{"compound": "Hf4ZrSe8Te2", "space_group": "P3m1", "method": "r2SCAN+D3(BJ)", "N(E) within ~0.4 eV of EF [states/eV per atom]": 0.172}
{"compound": "tetragonal Mg4RhNi", "space_group": "I422", "system": "neutral O interstitial, 24-atom cell", "method": "HSE06", "N(E) within ~0.4 eV of EF [states/eV per atom]": 0.283}
{"compound": "monoclinic Ca3Mg7Ag4", "space_group": "C2/m", "system": "Zn atom occupying a Mg lattice site (site 4 of 4), 1 in 21", "method": "HSE06", "N(E) within ~0.4 eV of EF [states/eV per atom]": 0.449}
{"compound": "monoclinic In5N4P", "space_group": "Cm", "method": "PBEsol", "N(E) within ~0.4 eV of EF [states/eV per atom]": 0.083}